Mo1 S2 Se6 W3 (space group Pmm2) | HSE06+D3(BJ) | theoretical band gap: 1.2 eV
Al3 As3 Ga1 Sb1 (space group R3m), -1.2% axial strain in the [11̄00] direction | M08-HX | theoretical band gap: 2.9 eV
MgTl2SiSe4 (space group I-42m) | DD-RSH-CAM+SOC | theoretical band gap: 1.2 eV
Se3 Sn2 (space group R3̄m), using the Sn₂Te₃ cell parameters | r2SCAN+rVV10 | theoretical band gap: 0.0 eV
Ba1 O6 Pb2 Ru1 (space group R3̄) | HSE06 | theoretical band gap: 0.0 eV
Cu5 Ru1 (space group R32) | HSE12s+SOC | theoretical band gap: 0.0 eV
Cl2 Hg1 O2 Sn1 Sr1 (space group Cm) | PBEsol+D3(BJ) | theoretical band gap: 2.2 eV
Cu1 Hg1 Li1 S4 Si1 (space group I4̄) | HSE06 | theoretical band gap: 2.2 eV
Li2 O1 (space group P4₂/mnm) | r2SCAN+D3(BJ)-ATM | theoretical band gap: 4.3 eV; vs measured: Li2 O1 (Fm-3m): band gap = 8.0 eV (single crystal)
Cu2InGaO4 (space group P-6m2) | HSE06 | theoretical band gap: 1.8 eV
As2 In6 P3 Sb1 (space group Pmm2) | PBEsol | theoretical band gap: 0.0 eV
L12 MnNi₃ (space group Pm3̄m), +1% axial strain in the [110] direction | r²SCAN | theoretical band gap: 0.0 eV; vs measured: unstrained MnNi3 (ordered fcc, Pm-3m): band gap = 0 eV (metallic, no gap)
Au4 Br1 I3 S4 (space group P1) | rVV10 (remark: doubtful: it relaxed to a cell whose proportions differ from the given one's by over 8%) | theoretical band gap: 0.3 eV
hcp Ni (space group P63/mmc) | PBEsol | theoretical band gap: 0.0 eV; vs measured: Ni (phase not stated): band gap = 0 eV (a metal, no gap)
Al1 Ga1 P1 Sb1 (space group Pmc2₁) | r2SCAN+D3(BJ) | theoretical band gap: 0.6 eV
Mo2 Ta2 W1 (space group I4mm) | r2SCAN+SOC | theoretical band gap: 0.0 eV